Within r2SCAN+SOC, the point defect Nb<sub>Ti</sub> in Ti<sub>2</sub>Ni<sub>2</sub>Ag in P4/mbm (1 out of 12) is found to have a ΔE<sub>sub</sub> of 0.68 eV.

Within PBEsol+D3, the neutral point defect V<sub>Zn</sub> (site 8 of 8) in ordered ZnS<sub>0.125</sub>Se<sub>0.875</sub> in R3m (48-atom simulation cell) (remark: doubtful: the moment doesn't fit the electron count, so bands are partly filled on this k-mesh) is found to have a M<sub>tot</sub> per cell of 0.692 μB and a maximum site-projected spin moment of 0.063 μB.

Se substituting for B in α-MoB2 in P6/mmm (1 in 16) was studied in r2SCAN, where its unit-cell edge length a equals 3.083 angstrom, its c lattice constant equals 3.474 angstrom, its mean dopant–neighbour distance over the 3 closest atoms equals 2.036 angstrom and its volume change per atom equals 9.133 %.

A neutral P vacancy (site 4 of 4) in In2GaBP4 in Pm (32-atom cell, from the pure elements) was studied in PBEsol, where its defect formation enthalpy ΔH<sub>f</sub> equals 1.51 eV.